First-principles data

crystal, system, method, remark, "Si 2p3/2 BE (vs. E_vac of the adsorbate-free surface, one-point calibration to experiment) [eV]", Si 2p3/2 relative binding energy (substrate line set to zero) [eV]
bare Si(100) slab with p(2×2) dimer buckling, "surface Si atom (bonded to 2 Si, and to F and N of the adsorbate; 0.4 Å below the adsorbate-free surface's top heavy atom) beside reacted NF3 (split into N (on Si) and 3 × F (on Si)), 0.85 nm⁻² coverage", HSE06 ΔSCF on r2SCAN+rVV10 geometries, other products may be lower, 105.91, 1.62
dried a-SiO2 slab with a free OH coverage of 1.4 nm⁻² and strained Si exposed at the surface, "surface Si atom (bonded to 4 O, and to O of the adsorbate; 1.5 Å below the adsorbate-free surface's top heavy atom) beside intact adsorbed EtOH, 0.69 nm⁻² coverage", HSE06 ΔSCF on r2SCAN+rVV10 geometries, "its lab check passed, but had no case like this; one small patch, and a learned potential made the glass; the surface is metastable, as it has a lower form", 109.66, 0.81